First-principles data

Q: What does r2SCAN on r2SCAN+rVV10 geometries give for a surface Mo atom (bonded to 10 Mo, and to Cl and Al of the adsorbate; level with the adsorbate-free surface's top heavy atom) beside intact adsorbed AlMe2Cl on bare (110)-oriented molybdenum surface (surface coverage 0.89 nm⁻²) (remark: at best metastable, as a reacted form is lower)?
A: The initial-state Bader charge of Mo (no core hole) is 0.01 e and the Bader charge of Mo with the core hole (hole charge included) is -0.51 e.